Ge(111), with one Cl on each top Ge atom, after adsorbing 9.6 Cl per nm², removal of one surface atom as GeCl4(g), 1.25 nm² cell by rev-vdW-DF2//r²SCAN+rVV10 (remark: not checked against measurements; a rebuilt layer, which a real surface needn't reach; an upper bound) => removal energy (at the easiest site found, with any ligands taken from the surface) 1.51 eV
amorphous GeS2, reaction Ge-S + NH3 → Ge-NH2 + H-S of one molecule with one Ge-S bond, at one 2.15 Å bond picked for a low transition state, with the attacked Ge bonded to 3 S, and the leaving S to 2 Ge at an angle of 105° to the bond by r²SCAN on r²SCAN+rVV10 geometries (remark: not checked against measurements; a learned potential made the glass) => energy of the molecule beside the bond before it reacts (relative to the free gas and the empty glass) -1.74 eV
Al_3/TiC(100) (clean surface), lowest-energy isomer identified, without surface reaction by RPBE (remark: the same calculation in r2SCAN+rVV10 missed its lab check) => binding energy per atom against isolated adatoms (positive if bound) 0.41 eV, energy to detach one atom as an isolated adatom 0.88 eV, energy per atom relative to the bulk metal 0.48 eV, binding energy per atom against free atoms (positive if bound) 2.67 eV
amorphous InGaZnO4, O atom (bonded to 1 In, 1 Ga and 2 Zn; to 1 In, 1 Ga and 1 Zn without the defect; 2.89 Å from the defect) at an O vacancy with one H 2.1 Å away (charge -1; as H on metal; the missing O was bonded to 1 Ga and 2 Zn; the metals nearest to the vacant site are Zn at 1.4 Å, Ga at 1.6 Å, Zn at 2.8 Å, Zn at 3.4 Å and Zn at 3.6 Å) by r2SCAN (remark: not checked against measurements; a learned potential made the glass; metals trap two of the electrons, and in HSE06 such forms are almost never as stable as charge +1; without the cell's charged background, about 0.2 eV higher per unit of positive charge; with the core hole its sign may differ) => initial-state O 1s binding-energy shift (relative to its element's mean in the defect-free film) -0.49 eV, initial-state O 1s binding-energy shift (relative to the same atom without the defect) 0.30 eV